First-principles data

## AgGaGeSe4 (space group I-4)
r2SCAN+rVV10 results
mean atomic volume: 25 Å³/atom

## Ba2MnFeO6 (space group P4/mmm)
r2SCAN results
mean atomic volume: 12 Å³/atom

## YRhP (space group Pnma)
PBE results
mean atomic volume: 17 Å³/atom

## TbPd5In4 (space group C2/m)
PBE results
mean atomic volume: 19 Å³/atom

## LiV2F6 (space group P42nm)
PBE+U results
mean atomic volume: 12 Å³/atom

## MnThV2O8 (space group I-4m2)
r2SCAN+U results
mean atomic volume: 14 Å³/atom

## HfZr2O5Te (space group Pmmn)
r2SCAN+rVV10 results
mean atomic volume: 14 Å³/atom

## Sr2CoMnO5 (space group Cm)
r2SCAN results
mean atomic volume: 13 Å³/atom

## SrNi4Sn2 (space group I4/mcm)
r2SCAN+rVV10 results
mean atomic volume: 17 Å³/atom

## ordered Ga1.5Al0.5O3 (space group Cm)
r2SCAN results
mean atomic volume: 10 Å³/atom

## KLi4BiI2 (space group R3m)
r2SCAN+rVV10 results
mean atomic volume: 31 Å³/atom

## Cs2LiGaP2 (space group Ibam)
rev-vdW-DF2 results
mean atomic volume: 27 Å³/atom